DFT results

compound, symmetry, case, theory, result
ZnPbS₂, P3m1, -, PET-MAD-S 1.6 (machine-learned potential), lowest optical phonon at the zone centre (negative if imaginary) 29.58 cm⁻¹
VTiO₄, I-4m2, -0.5% uniaxial strain parallel to [001], CHGNet 0.3.0 (machine-learned potential), volume 11.6 Å³/atom
WTiSi₄, F222, -, LDA, volume 13.4 Å³/atom
FeCr₃O₆, Cmc2₁, -, PBE+U, lattice constant a 8.014 Å; lattice constant b 10.05 Å; lattice constant c 5.097 Å